First-principles data

| crystal | functional | remark | thermodynamic threshold energy at 0 K [eV] |
|---|---|---|---|
| loss of Br⁻ from SiFCl2Br on gas-phase electron attachment to leave neutral SiFCl2 | B2GP-PLYP-D3(BJ)//ωB97X-D3(BJ) | not checked against measurements | 0.75 |